Computed values

We ran rev-vdW-DF2 on outward diffusion of O at the Si-terminated hexagonal MoSi2(10-11) surface (the most weakly bound atom of an adsorbed layer of 5.6 O atoms/nm² (4 per cell), with the others left on the surface, from its most stable site 2.15 to 4.3 Å deep to that up to 2.15 Å deep) (remark: not checked against measurements; not the effective barrier, as the route passes a lower minimum that would trap the atom) and found that its E$_{TS}$ − E$_{IS}$ without zero-point energy is 0.23 eV.